Calculated properties

We ran ωB97M-V/SMD//B3LYP-D4 on the aqueous cleavage of the Hf-O bond of Hf(OH)3-OZr(OH)3 (a cluster model of doped or mixed HfO2) by HF (3 further explicit waters, etchant at 1 mol/L, a path on which the metal first binds the new group) (remark: this method missed its lab check; the metal has fewer neighbors than in many solids, so may react far more easily than its film; the metal may hold too few waters; ωB97M-V's barriers on metals are below measured ones; forms with a further bridge, which can be much lower, were left out) and found that its gas-phase electronic part of the Gibbs energy barrier at 25 °C is 64.3 kJ/mol, its continuum solvation part of the Gibbs energy barrier at 25 °C is 9.5 kJ/mol, its zero-point part of the Gibbs energy barrier at 25 °C is 1.2 kJ/mol, its thermal enthalpy part of the Gibbs energy barrier at 25 °C is -4.7 kJ/mol and its entropic (-TΔS) part of the Gibbs energy barrier at 25 °C is 8.2 kJ/mol.

We ran ωB97M-V/SMD//B3LYP-D4 on the aqueous cleavage of the Si-Si bond of Si(OH)3-SiH3 (a cluster model of silicon) by HF (1 further explicit water, etchant at 1 mol/L, associative path) (remark: this method missed its lab check) and found that its gas-phase electronic part of the Gibbs energy barrier at 25 °C is 131.3 kJ/mol, its continuum solvation part of the Gibbs energy barrier at 25 °C is -76.2 kJ/mol, its zero-point part of the Gibbs energy barrier at 25 °C is 1.3 kJ/mol, its thermal enthalpy part of the Gibbs energy barrier at 25 °C is 1.3 kJ/mol and its entropic (-TΔS) part of the Gibbs energy barrier at 25 °C is 37.7 kJ/mol.